First-principles data

OPb₂Se (P4/nmm) was studied in SevenNet-0 (machine-learned potential), where its formation energy from the elements equals -0.68 eV atom⁻¹.
Within r2SCAN, GeInPt₅ (P4/mmm) is found to have a formation energy from the elements of -0.45 eV atom⁻¹.
Within r2SCAN, AgCl₆FrKLa (F-43m) is found to have a formation energy from the elements of -2.10 eV atom⁻¹.
Within r2SCAN+rVV10, Ca₂O₄V (Pbam) (FM state) (remark: doubtful: it includes the strain energy of another functional's geometry) is found to have a formation energy from the elements of -3.12 eV atom⁻¹.
Within r2SCAN, Cd₂CuF₈Sr (Cmmm) is found to have a formation energy from the elements of -2.68 eV atom⁻¹.
Co₇Fe (Pmmm) was studied in PET-OMat-S (machine-learned potential), where its formation energy from the elements equals 0.02 eV atom⁻¹.
Sr2TiRuO6 (Fm-3m) was studied in r2SCAN, where its formation energy from the elements equals -2.77 eV atom⁻¹.
Within HSE06, Bi₂N₂OSTh₄ (C222) is found to have a formation energy from the elements of -1.81 eV atom⁻¹.
MgGeN2 (Cm) was studied in RPA@r2SCAN, where its formation energy from the elements equals -0.62 eV atom⁻¹.
BeCdSe₃TeZn₂ (Pm) was studied in HSE06, where its formation energy from the elements equals -0.71 eV atom⁻¹.
Within LDA, Rb2LiRhF6 (Fm-3m) is found to have a formation energy from the elements of -2.59 eV atom⁻¹.
Within PBEsol, InLu₂Ni₄Si₃ (P-4m2) is found to have a formation energy from the elements of -0.71 eV atom⁻¹.
Within optB88-vdW, ordered Hf₀.₅Ti₁.₅Sn (P-3m1) (P-3m1 ordered phase, 43% dissimilar pairs) (remark: doubtful: it includes the strain energy of another functional's geometry) is found to have a formation energy from the elements of -0.26 eV atom⁻¹.
Within PET-OMat-S (machine-learned potential), AuInSTe (R3m) is found to have a formation energy from the elements of -0.23 eV atom⁻¹.
Within LDA, Co₅MnSb (P4/mmm) is found to have a formation energy from the elements of 0.05 eV atom⁻¹.
Within vdW-DF, Al₄CuRh₂ (R-3m) (remark: doubtful: it includes the strain energy of another functional's geometry) is found to have a formation energy from the elements of -0.70 eV atom⁻¹.